Calculated properties

According to HSE06 on r²SCAN geometries, a Ga atom (bonded to 4 O; 2.24 Å from the defect) at interstitial H (charge -1; as a hydroxyl; nearest metals Zn at 2.2 Å, Ga at 2.2 Å, Ga at 2.6 Å, Zn at 2.8 Å and In at 3.1 Å) in amorphous InGaZnO4 (remark: such values missed their lab check; a learned potential made the glass; metals trap two of the electrons, and in HSE06 such forms are almost never as stable as charge +1; includes a lasting rearrangement of the glass) has a ⁷¹Ga quadrupolar coupling constant C_Q of 6.9 MHz.